alpha-cristobalite SiO2 (101) surface carrying 4.9 × 10¹⁴ single silanols/cm², band of the bend of CH bonded to two C and Hf (the highest in wavenumber of 4 such; 2 modes per cell) at the reacting site after the step O-H* + Hf(MeCp)2Me(OMe) → O-Hf(MeCp)2Me* + MeOH, 1.6 nm² per periodic cell | PBEsol (remark: such values missed their lab check in r2SCAN+rVV10; the product may have lower forms) | intensity-weighted ⟨ν̃_harm⟩ 1210 1/cm